| crystal | space group | case | theory | remark | calculated band gap [eV] |
|---|---|---|---|---|---|
| ordered Na0.75Li0.25S | P3m1, trigonal | (0001)-plane biaxial strain: +2%, cell clamped out of plane | r2SCAN0 | doubtful: the k-points may have missed a band edge, or a crossing of bands | 3.38 |